DFT (PBE) gives CsLaSn$_{2}$O$_{6}$ (I-42m, No. 121) (remark: doubtful) a harmonic mean of the directional hole effective masses of 2.511 m_e.
DFT (PBEsol) predicts that La$_{3}$NbO$_{7}$ (Cmcm, No. 63) has a harmonic mean of the directional hole effective masses of 2.127 m_e.
GFN1-xTB (tight binding) gives BAs (P-6m2, No. 187) a harmonic mean of the directional hole effective masses of 0.189 m_e.
vdW-DF2 gives ordered In$_{0.5}$Ga$_{1.5}$O$_{3}$ (Cm, No. 8) (remark: doubtful) a harmonic mean of the directional hole effective masses of 3.810 m_e.
DFT (LDA) predicts that Sn4S7Se (Cm) has a harmonic mean of the directional hole effective masses of 0.546 m_e.
RPBE predicts that Cd$_{3}$HgZn$_{2}$S$_{6}$ (Cm, No. 8) (under uniaxial strain of +2.4% in the [100] direction, other dimensions fixed) has a harmonic mean of the directional hole effective masses of 0.391 m_e.
r2SCAN+D3(BJ) gives cubic LaAlO$_{3}$ (-1.5% [110] uniaxial strain) (remark: doubtful) a harmonic mean of the directional hole effective masses of 0.912 m_e.
AM05 predicts that BaTiO$_{3}$ (I4/m, No. 87) (-2% (001) biaxial strain) has a harmonic mean of the directional hole effective masses of 2.012 m_e.